DFT results

According to PET-OMat-S (machine-learned potential), monoclinic Ni₃Sn₂Bi₂ in C2/m, no. 12 (+1.5% biaxial strain in the (001) plane, other dimensions held) has an energy relative to the unstrained cell of 4.789 meV/atom and a mean in-plane stress, positive in tension of 2.501 GPa.
At the PET-OMat-S (machine-learned potential) level, Mn2NiS2Se in P3m1 (-1% biaxial strain in the (11-20) plane) shows an energy relative to the unstrained cell of 1.428 meV/atom and a mean in-plane stress, positive in tension of -1.467 GPa.
At the GGA-PBE level, trigonal GaAlAsSb in P3m1, no. 156 (-1.6% biaxial strain in the (0001) plane) shows an energy relative to the unstrained cell of 5.901 meV/atom and a mean in-plane stress, positive in tension of -2.217 GPa.
According to SevenNet-l3i5 (machine-learned potential), trigonal SnSi₇C₈ in P3m1, no. 156 (+1.5% uniaxial strain along [11-20]) has an energy relative to the unstrained cell of 2.388 meV/atom and a uniaxial stress, positive in tension of 4.569 GPa.
At the rigid-ion Morse (force field) level, ZrGeO4 in I41/a (+0.75% uniaxial strain along [001]) shows an energy relative to the unstrained cell of 0.610 meV/atom and a uniaxial stress, positive in tension of 2.417 GPa.
At the PET-MAD-S 1.6 (machine-learned potential) level, monoclinic KH₂PO₃Te in Cm, no. 8 (+2.4% uniaxial strain along [010], other dimensions held) shows an energy relative to the unstrained cell of 1.415 meV/atom and a uniaxial stress, positive in tension of 1.068 GPa.
According to PET-OMAD-S (machine-learned potential), rhombohedral Hf₅Al₂C₃ in R3̄m, no. 166 (+1.5% biaxial strain in the (0001) plane, other dimensions held) has an energy relative to the unstrained cell of 7.620 meV/atom and a mean in-plane stress, positive in tension of 5.107 GPa.
According to GGA-PBE, HfZr2TiO8 in P-42m (+1.5% biaxial strain in the (001) plane) has an energy relative to the unstrained cell of 5.395 meV/atom and a mean in-plane stress, positive in tension of 5.380 GPa.
At the PET-OMat-S (machine-learned potential) level, tetragonal Sc₃Ta₃Cd₂ in P4̄m2, no. 115 (+1% biaxial strain in the (100) plane) shows an energy relative to the unstrained cell of 1.064 meV/atom and a mean in-plane stress, positive in tension of 0.841 GPa.
At the rigid-ion Morse (force field) level, tetragonal MgZn₄O₅ in I4̄m2, no. 119 (-1.5% biaxial strain in the (100) plane) shows an energy relative to the unstrained cell of 3.450 meV/atom and a mean in-plane stress, positive in tension of -3.085 GPa.
According to PET-OMat-S (machine-learned potential), trigonal MgZn₃O₄ in P3m1, no. 156 (+2.4% biaxial strain in the (11-20) plane) has an energy relative to the unstrained cell of 8.446 meV/atom and a mean in-plane stress, positive in tension of 4.574 GPa.
According to RPBE, orthorhombic RuPdGe₂ in Pmn2₁, no. 31 (+1.5% biaxial strain in the (100) plane, other dimensions held) has an energy relative to the unstrained cell of 7.870 meV/atom and a mean in-plane stress, positive in tension of 5.163 GPa.
At the MACE-MPA-0 (machine-learned potential) level, hexagonal AlV in P6̄m2, no. 187 (+1.5% biaxial strain in the (0001) plane, other dimensions held) shows an energy relative to the unstrained cell of 6.046 meV/atom and a mean in-plane stress, positive in tension of 4.318 GPa.
According to GGA-PBE, a 2D sheet of MoTe₂ (+6% biaxial strain in its plane) has an energy relative to the unstrained cell of 74.64 meV/atom and a mean in-plane stress, positive in tension of 4.887 N/m.
At the rigid-ion Morse (force field) level, tetragonal Sn₂GeSiO₈ in I4̄, no. 82 (+0.75% biaxial strain in the (100) plane) shows an energy relative to the unstrained cell of 0.088 meV/atom and a mean in-plane stress, positive in tension of 0.656 GPa.
According to GGA-PBEsol, trigonal Hg₂SSe in P3m1, no. 156 (-2.4% biaxial strain in the (0001) plane) has an energy relative to the unstrained cell of 8.889 meV/atom and a mean in-plane stress, positive in tension of -2.032 GPa.
According to GGA-PBEsol, rhombohedral BaCaF₄ in R3̄m, no. 166 (+1.5% biaxial strain in the (11-20) plane, other dimensions held) has an energy relative to the unstrained cell of 3.379 meV/atom and a mean in-plane stress, positive in tension of 2.187 GPa.
According to GFN1-xTB (tight binding), a 2D sheet of WS₂ (+2% biaxial strain in its plane) has an energy relative to the unstrained cell of 9.266 meV/atom and a mean in-plane stress, positive in tension of 2.083 N/m.
According to r²SCAN, zinc-blende CdS (+2% uniaxial strain along [001], other dimensions held) has an energy relative to the unstrained cell of 1.878 meV/atom and a uniaxial stress, positive in tension of 1.450 GPa.
According to PET-MAD-S 1.6 (machine-learned potential), trigonal InGa₃Al₂N₆ in P3m1, no. 156 (+1% biaxial strain in the (11-20) plane) has an energy relative to the unstrained cell of 2.696 meV/atom and a mean in-plane stress, positive in tension of 3.667 GPa.
At the GGA-PBEsol level, tetragonal ZrO₂ (+3% uniaxial strain along [001], other dimensions held) shows an energy relative to the unstrained cell of 8.129 meV/atom and a uniaxial stress, positive in tension of 7.874 GPa.
At the GGA-PBEsol level, monoclinic Ga₂O₃ (+1% uniaxial strain along [010]) shows an energy relative to the unstrained cell of 0.786 meV/atom and a uniaxial stress, positive in tension of 2.562 GPa.
According to PET-OMat-S (machine-learned potential), monoclinic Ni₄GeSi₃ in Pm, no. 6 (+2.25% shear strain between [001] and [100]) has an energy relative to the unstrained cell of 2.285 meV/atom and a shear stress of 2.611 GPa.
According to SevenNet-0 (machine-learned potential), Ta2O5 in Cm (+0.8% uniaxial strain along [001]) has an energy relative to the unstrained cell of 0.631 meV/atom and a uniaxial stress, positive in tension of 1.915 GPa.
According to GGA-PBE, monoclinic ZrSi₅N₈ in Pm, no. 6 (+1.5% biaxial strain in the (010) plane) has an energy relative to the unstrained cell of 7.139 meV/atom and a mean in-plane stress, positive in tension of 6.595 GPa.
At the GGA-PBEsol level, LaY3Pt4Bi4 in Cm (+1.2% biaxial strain in the (001) plane) shows an energy relative to the unstrained cell of 3.468 meV/atom and a mean in-plane stress, positive in tension of 1.855 GPa.
According to GGA-PBEsol, monoclinic In₆PAs₅ in Pm, no. 6 (+4.5% shear strain between [001] and [100]) has an energy relative to the unstrained cell of 4.011 meV/atom and a shear stress of 1.037 GPa.
According to GGA-PBE, monoclinic Pb₆SeS₅ in C2/m, no. 12 (+1.5% biaxial strain in the (010) plane) has an energy relative to the unstrained cell of 3.568 meV/atom and a mean in-plane stress, positive in tension of 1.384 GPa.
According to GGA-PBEsol, chalcopyrite CuInSe₂ in I4̄2d, no. 122 (-1.5% biaxial strain in the (001) plane) has an energy relative to the unstrained cell of 2.242 meV/atom and a mean in-plane stress, positive in tension of -0.967 GPa.
According to GGA-PBEsol, trigonal Hg₂Zn₂SeSTe₂ in P3m1, no. 156 (-1.5% uniaxial strain along [0001]) has an energy relative to the unstrained cell of 1.599 meV/atom and a uniaxial stress, positive in tension of -1.188 GPa.
According to DFT-LDA, monoclinic PdPtCo₂O₄ in C2/m, no. 12 (-1% biaxial strain in the (010) plane) (remark: doubtful) has an energy relative to the unstrained cell of 3.942 meV/atom.
According to GGA-PBEsol, hexagonal Nb₅Si₃ (-1% biaxial strain in the (11-20) plane) has an energy relative to the unstrained cell of 3.774 meV/atom and a mean in-plane stress, positive in tension of -3.707 GPa.